DFT results

formula & system & method & remark & IR intensity per cell from the dynamic dipole normal to the surface [km/mol] \\
\hline
clean Ru(0001) & band of the rock of CH3 bonded to O (2 modes per cell) at the reacting site before the step OMe* → O* + CH3* (earlier: OMe is adsorbed alone), lateral cell size 1.0 nm² & rev-vdW-DF2 & not checked against measurements & 0.0 \\